DFT results

- yttrium scandium nitride YSc2N3 (No. 11), (100) surface, 5.6 Å film: DFT-LDA electron affinity 3.2 eV
- RbBrF2 (No. 166), (11-20) surface, 9.1 Å film: DFT-LDA electron affinity 3.3 eV